First-principles data

Si vacancy with added 4 H near the interface of SiO2 on the polar faces of 4H-SiC, 0.7 Å deep in 4H-SiC, interface 1, Si-face (0001) 4H-SiC/SiO2 | HISS (remark: one site in one model; the defect moves or rebonds away from this site; includes a wider rearrangement of the stack; its depth differs with its charge; not checked against measurements) | passivation energy gain relative to 4 free H atoms (positive = bound), for charge +1 both with and without the added atoms: 10.18 eV